Simulation summary

With r2SCAN, we obtain for Ti5Sn3 deposited on GaN (000-1) an interface energy per unit area of 0.10 J m-2.

With r2SCAN, we obtain for ZrIr2 on α-Ga2O3(0001) an interface energy per unit area of -0.56 J m-2.

Calculations on NbNi3 deposited on GaSb (110) with r2SCAN yield an interface energy per unit area of 0.64 J m-2.

With r2SCAN, we obtain for Ca deposited on CdSe (000-1) an interface energy per unit area of -3.99 J m-2.